La2Y in Pnma, #62; DFT (r2SCAN); cell volume per atom: 37.1 A^3/atom
CaCu8Zn3 in P3m1, #156; DFT (r2SCAN); CIELAB lightness: 86; CIELAB a*: 3; CIE 1976 b* coordinate: 5; C*_ab: 6
La5CuBi3 in P63/mcm, #193; r²SCAN+rVV10; average atomic basin volume of lanthanum from Bader analysis: 26.1 Å³; average atomic basin volume of copper from Bader analysis: 24.4 Å³; average atomic basin volume of bismuth from Bader analysis: 41.7 Å³
Ac5Ta2O12 in C2/m, #12; DFT (r2SCAN); E_f: -3.52 eV atom⁻¹